Simulation summary

r2SCAN+rVV10 run on pseudomorphic Co/Re(0001), 2 ML finished: Φ = 4.22 eV, shortest interfacial bond length to substrate Re = 2.60 Å, Bader charge q per atom, first atomic layer = 0.02 e, size of the outermost atomic layer's Hirshfeld spin moment, per atom = 2.00 μB, top-layer ε_d relative to E_F = -1.87 eV
PBEsol on rescaled r2SCAN geometries run on Ir [Fm-3m], free-standing 1.78 nm thick (111) film, 8 atomic layers, with 7.8 F atoms/nm² adsorbed in an ordered layer on the top face (remark: this method missed its lab check on elements' work functions) finished: average work function of the top and bottom surfaces = 6.46 eV
RPBE//r2SCAN+rVV10 run on F-adsorbed Al(111) (θ = 10.9 F/nm², initially adsorbate-free surface), periodic surface cell, 0.83 nm² in area (remark: a rebuilt layer, which a real surface needn't reach; r2SCAN+rVV10 missed its lab check on level shifts) finished: Φ = 5.45 eV, shift in work function (ΔΦ) caused by the surface modification = 1.43 eV
DFT-r2SCAN run on N1 Ti1 [Fm-3m], freestanding 0.85-nm-thick (100)-oriented thin film, 4-atomic-layer-thick film (remark: this method missed its lab check on elements' work functions) finished: work function Φ = 2.64 eV
DFT-r2SCAN run on Ni1 Si2 [Fm-3m], freestanding 1.02-nm-diameter nanowire oriented along the [110] direction, 24 atoms/cell, cell formula Ni8Si16 (remark: this method missed its lab check on elements' work functions) finished: work function Φ = 4.82 eV
r2SCAN+rVV10 run on Pt adatom on free-standing graphene with a H-passivated six-atom pore (one ring missing), one H on each of the 6 rim atoms, as-landed position, N_sheet = 72 with PBC finished: work function on the side with the atom = 4.19 eV
r2SCAN+rVV10 run on pseudomorphic Ni/W(100), 1 ML (remark: the slab's magnetism may be an artefact) finished: Φ = 5.12 eV, shortest interfacial bond length to substrate W = 2.52 Å, Bader charge q per atom, first atomic layer = -0.44 e, size of the outermost atomic layer's Hirshfeld spin moment, per atom = 0.04 μB, top-layer ε_d relative to E_F = -1.87 eV
DFT-r2SCAN run on Ru [P63/mmc], freestanding 2.99-nm-thick (0001)-oriented thin film, thickness: 14 atomic layers, adsorbate: N (ordered, top side only), coverage: 7.9 atoms/nm² (remark: this method missed its lab check on elements' work functions) finished: average work function of the top and bottom surfaces = 5.41 eV
rev-vdW-DF2//r2SCAN+rVV10 run on initially bare Mo(100), after adsorbing 2.5 F per nm², 0.79 nm² cell (remark: a rebuilt layer, which a real surface needn't reach; r2SCAN+rVV10 missed its lab check on level shifts; r2SCAN+rVV10's magnetism here may be an artefact) finished: Φ = 4.63 eV, shift in work function (ΔΦ) caused by the surface modification = 0.27 eV
rev-vdW-DF2 run on single Y atom on freestanding 1H-NbS2 monolayer with one S vacancy in the top S layer, binding site reached from above, in-plane periodic sheet, 47 atoms per cell excluding the adatom finished: work function on the side with the atom = 5.16 eV
rev-vdW-DF2 run on SiH3/Mo3Si(110) adlayer system with Si termination, slab area 1.35 × 10⁻¹⁴ cm² per cell (remark: at best metastable in rev-vdW-DF2) finished: work function at an adsorbate density of 8.9 nm⁻² = 4.69 eV, average Bader charge per adsorbate at a coverage of 8.9 nm⁻² = -0.11 e
r2SCAN+rVV10 run on free-standing graphene with a six-atom hole (one ring), 66-atom supercell of the sheet finished: work function = 4.36 eV